ordered Ba0.5Sr0.5Nb2O6 [P2/m] | SevenNet-0 (machine-learned potential) | energy of formation: -2.79 eV/atom
Al3PdCa2SrGe2 [Amm2] | LDA | energy of formation: -0.68 eV/atom
ordered Al0.75Ga0.25Sb0.5As0.5 [Amm2] | GGA-PBEsol | energy of formation: -0.17 eV/atom
titanium rhodium silicide Ti2RhSi2 [P4/mbm] | GGA-PBEsol | energy of formation: -0.96 eV/atom
bismuth indium selenide Bi3InSe6 [Cmc21] | SCAN+rVV10 (remark: doubtful: it includes the strain energy of another functional's geometry) | energy of formation: -0.30 eV/atom
K3Na3AsP2H3 [R3] | r²SCAN | energy of formation: -0.43 eV/atom
RbSc5Te7Se [Cm] | r²SCAN | energy of formation: -1.55 eV/atom
SnGeSe2S [P21] | rev-vdW-DF2 | energy of formation: -0.38 eV/atom